formula & case & theory & remark & result \\
\hline
CHCHCCHCH* on Al-terminated θ-CuAl$_2$(001) & - & RPBE//rev-vdW-DF2 & the same calculation in rev-vdW-DF2 missed its lab check & energy of formation from CH$_4$(g) and H$_2$(g) 6.61 eV \\
adsorbed SiCl$_2$CH$_2$CHCH$_2$ on the Si-terminated (011) facet of IrSi (axes chosen so that b < a < c) & - & rev-vdW-DF2 & this method missed its lab check; some starts fell apart, so it may be short-lived & formation energy ΔE$_f$ with respect to gaseous CH$_4$, SiH$_4$, HCl and H$_2$ -1.07 eV \\
adsorbed CCHCHC on Mo(321) & - & rev-vdW-DF2 & this method missed its lab check & energy of formation from CH$_4$(g) and H$_2$(g) 2.86 eV \\
SiClOH* on Si-terminated Mo$_5$Si$_3$(110) & - & r²SCAN+rVV10//rev-vdW-DF2 & the same calculation in rev-vdW-DF2 missed its lab check & formation energy ΔE$_f$ with respect to gaseous H$_2$O, SiH$_4$, HCl and H$_2$ -2.74 eV \\
CH2CCH adsorbed on Al/Ir-terminated IrAl(110) & - & rev-vdW-DF2 & this method missed its lab check & energy of formation from CH$_4$(g) and H$_2$(g) 2.81 eV \\
CHCHC adsorbed on the Rh(111) surface precovered with 7.9 × 10^14 O atoms/cm² & 1.01 nm² of surface per periodic cell & r²SCAN+rVV10//rev-vdW-DF2 & the same calculation in rev-vdW-DF2 missed its lab check on clean surfaces; the layer rearranges into a higher form than its reference, and a lower one may exist; the search may have missed a lower arrangement of the layer; the slab's lower magnetic state isn't used & energy of formation from CH$_4$(g) and H$_2$(g) 5.01 eV; ΔΔE_ads vs. clean surface (positive = weaker binding) 1.68 eV \\
F interstitial in amorphous In-Ga-Zn-O (In:Ga:Zn = 3:2:1) & site of a twofold-coordinated fluoride anion at charge -1, F–In distances of 2.15 and 2.27 Å, Fermi energy at the conduction band edge, with respect to ½F$_2$ & HSE06 (relaxed in HSE06) & a learned potential made the glass; not checked against measurements; one site in one model & formation energy at charge -1 -3.12 eV \\
cyclo[CCCH2CHCHCHCHCH] adsorbed on Cu(111) & - & RPBE//rev-vdW-DF2 & the same calculation in rev-vdW-DF2 missed its lab check & energy of formation from CH$_4$(g) and H$_2$(g) 12.93 eV \\